Crystal & Case & Functional & Remark & Core-level Al 2p3/2 binding energy (from the vacuum level of the adsorbate-free surface, calibrated to one measured line) [eV] \\
\hline
pristine (0001) facet of α-phase Al$_2$O$_3$ & surface Al atom (bonded to 3 O, and to O of the adsorbate; 0.4 Å above the adsorbate-free surface's top heavy atom) beside reacted hexafluoroacetylacetone (enol) (split into C5HF6O2 (on Al) and H (on O)), surface concentration Γ = 0.73 nm⁻² & HSE06 ΔSCF on r2SCAN+rVV10 geometries & its lab check passed, but had no case like this; its calibration, in a metal, may not carry over; other products may be lower & 79.39 \\